DFT results

Q: What does r2SCAN meta-GGA give for SnIn₃Ca₂ (Pmm2, #25)?
A: The G is 14.0 GPa, the tensile modulus is 37.8 GPa, the Poisson's ratio is 0.35, the density is 5.59 g cm⁻³, the K is 40.7 GPa and the elastic anisotropy index Aᵁ is 4.0.

Task: estimate the HSE06 hybrid DFT result for Fr4BrCl3 (Cmmm).
Answer: calculated energy band gap 5.27 eV